## gaseous W(CO)4(SMe2)⁺, doublet, cation of: tetracarbonyl(dimethyl sulfide)tungsten
ωB97X-D3(BJ) results
charge on the W atom from Hirshfeld population analysis (HPA): 0.20 e
least positive Hirshfeld partial charge among the CO ligands: 0.06 e
most positive Hirshfeld charge on a single CO ligand: 0.10 e
Hirshfeld charge on the dimethyl sulfide ligand: 0.49 e
Hirshfeld spin on W: 0.62
lowest Hirshfeld ligand spin population ρs(CO): 0.01

## gaseous W(CO)4(PF3)⁻, doublet, anion of: tetracarbonyl(trifluorophosphine)tungsten
ωB97X-D3(BJ) results
charge on the W atom from Hirshfeld population analysis (HPA): -0.12 e
Hirshfeld fragment charge of each CO ligand: -0.17 e
net charge on the trifluorophosphine ligand from Hirshfeld population analysis: -0.20 e
Hirshfeld spin on W: 0.39
Hirshfeld-integrated spin density on each CO fragment: 0.16
Hirshfeld spin population on the trifluorophosphine ligand: -0.03

## gaseous WCl4Br⁻, triplet, anion of: bromotetrachlorotungsten
ωB97X-D3(BJ) results
charge on the W atom from Hirshfeld population analysis (HPA): 0.33 e
minimum Hirshfeld atomic charge q(Cl): -0.35 e
maximum Hirshfeld atomic charge q_max(Cl): -0.20 e
charge on the Br atom from Hirshfeld population analysis (HPA): -0.36 e
Hirshfeld spin on W: 1.57
lowest spin population on an individual chlorine atom from Hirshfeld analysis: 0.06

## gaseous WClBr2⁺, triplet, cation of: dibromochlorotungsten
ωB97X-D3(BJ) results
remark: a ground state's spin is unsure
charge on the W atom from Hirshfeld population analysis (HPA): 0.64 e
charge on the Cl atom from Hirshfeld population analysis (HPA): 0.10 e
minimum Hirshfeld atomic charge q(Br): 0.11 e
maximum Hirshfeld atomic charge q_max(Br): 0.15 e
Hirshfeld spin on W: 1.80
Hirshfeld spin on Cl: 0.01

## gaseous WOBr, name: bromooxotungsten
ωB97X-D3(BJ) results
charge on the W atom from Hirshfeld population analysis (HPA): 0.49 e
charge on the O atom from Hirshfeld population analysis (HPA): -0.32 e
charge on the Br atom from Hirshfeld population analysis (HPA): -0.17 e
Hirshfeld spin on W: 2.94
Hirshfeld spin on O: -0.01
Hirshfeld spin on Br: 0.08

## gaseous WCl5(C2H4)⁺, singlet, cation of: pentachloro(ethylene)tungsten
ωB97X-D3(BJ) results
charge on the W atom from Hirshfeld population analysis (HPA): 0.63 e
minimum Hirshfeld atomic charge q(Cl): 0.02 e
maximum Hirshfeld atomic charge q_max(Cl): 0.10 e
Hirshfeld partial charge on the coordinated ethylene: 0.20 e

## gaseous WBr6⁺, doublet, rearranged, cation of: tungsten hexabromide
ωB97X-D3(BJ) results
charge on the W atom from Hirshfeld population analysis (HPA): 0.40 e
minimum Hirshfeld atomic charge q(Br): 0.05 e
maximum Hirshfeld atomic charge q_max(Br): 0.19 e
Hirshfeld spin on W: 0.74
lowest spin population on an individual bromine atom from Hirshfeld analysis: 0.00
highest Hirshfeld spin population among the bromine atoms: 0.10

## gaseous W(CO)(NH3)⁺, sextet, cation of: ammine(carbonyl)tungsten
ωB97X-D3(BJ) results
charge on the W atom from Hirshfeld population analysis (HPA): 0.46 e
Hirshfeld charge of the carbonyl ligand: 0.14 e
q_Hirshfeld(NH3): 0.39 e
Hirshfeld spin on W: 4.51
unpaired spin population on the carbon monoxide ligand from Hirshfeld analysis: 0.39
NH3 Hirshfeld spin population: 0.10

## gaseous W(tBu)F5, name: (tert-butyl)pentafluorotungsten
ωB97X-D3(BJ) results
charge on the W atom from Hirshfeld population analysis (HPA): 0.91 e
sum of Hirshfeld atomic charges over the CMe₃ group: 0.00 e
minimum Hirshfeld atomic charge q(F): -0.19 e
maximum Hirshfeld atomic charge q_max(F): -0.17 e

## gaseous W(CO)4(PH3)⁻, doublet, anion of: tetracarbonyl(phosphine)tungsten
ωB97X-D3(BJ) results
charge on the W atom from Hirshfeld population analysis (HPA): -0.11 e
least positive Hirshfeld partial charge among the CO ligands: -0.27 e
most positive Hirshfeld charge on a single CO ligand: -0.21 e
Hirshfeld charge on PH3: 0.07 e
Hirshfeld spin on W: 0.38
lowest Hirshfeld ligand spin population ρs(CO): -0.07

## gaseous W(CO)4(CNMe), name: tetracarbonyl(methyl isocyanide)tungsten
ωB97X-D3(BJ) results
charge on the W atom from Hirshfeld population analysis (HPA): 0.12 e
least positive Hirshfeld partial charge among the CO ligands: -0.14 e
most positive Hirshfeld charge on a single CO ligand: -0.04 e
Hirshfeld charge on the methyl isocyanide ligand: 0.18 e

## gaseous WOF4, name: tetrafluorooxotungsten
ωB97X-D3(BJ) results
charge on the W atom from Hirshfeld population analysis (HPA): 1.01 e
charge on the O atom from Hirshfeld population analysis (HPA): -0.25 e
Hirshfeld (stockholder) charge of each F atom: -0.19 e

## gaseous W(CO)(N2)⁻, doublet, anion of: carbonyl(dinitrogen)tungsten
ωB97X-D3(BJ) results
charge on the W atom from Hirshfeld population analysis (HPA): -0.30 e
Hirshfeld charge of the carbonyl ligand: -0.45 e
Hirshfeld charge on the dinitrogen ligand: -0.25 e
Hirshfeld spin on W: 0.66
unpaired spin population on the carbon monoxide ligand from Hirshfeld analysis: -0.03
Hirshfeld spin population on the dinitrogen ligand: 0.36

## gaseous W(CO)2(N2)⁻, doublet, anion of: dicarbonyl(dinitrogen)tungsten
ωB97X-D3(BJ) results
charge on the W atom from Hirshfeld population analysis (HPA): -0.16 e
Hirshfeld fragment charge of each CO ligand: -0.33 e
Hirshfeld charge on the dinitrogen ligand: -0.19 e
Hirshfeld spin on W: 0.96
Hirshfeld-integrated spin density on each CO fragment: 0.01
Hirshfeld spin population on the dinitrogen ligand: 0.01

## gaseous W(SiMe3)F5⁺, doublet, rearranged, cation of: pentafluoro(trimethylsilyl)tungsten
ωB97X-D3(BJ) results
charge on the W atom from Hirshfeld population analysis (HPA): 1.06 e
minimum Hirshfeld atomic charge q(F): -0.12 e
maximum Hirshfeld atomic charge q_max(F): -0.10 e
Hirshfeld spin on W: 0.78
lowest spin population on an individual fluorine atom from Hirshfeld analysis: 0.01
highest Hirshfeld spin population among the fluorine atoms: 0.07

## gaseous W(O)Me⁻, triplet, anion of: methyloxotungsten
ωB97X-D3(BJ) results
charge on the W atom from Hirshfeld population analysis (HPA): -0.19 e
charge on the O atom from Hirshfeld population analysis (HPA): -0.46 e
methyl ligand charge (Hirshfeld): -0.35 e
Hirshfeld spin on W: 1.99
Hirshfeld spin on O: -0.03
Hirshfeld spin population of the methyl group: 0.04